Calculated properties

Within GGA-PBE, As4 La1 Sr2 Ta1 (No. 12) is found to have a mean distance from the As site to its first shell of neighbours of 2.714 Å.
Within r2SCAN meta-GGA, As4 K2 S7 (No. 15) is found to have a mean distance from the As site to its first shell of neighbours of 2.380 Å.
As2 B2 Ga1 P1 (No. 38) was studied in r²SCAN+rVV10 (remark: doubtful: a label or description may not fit the structure that was computed), where its mean distance from the As site to its first shell of neighbours equals 1.962 Å.
Within PBE+D3(BJ), As2 B3 Ga1 N2 (No. 8) is found to have a mean distance from the As site to its first shell of neighbours of 2.154 Å.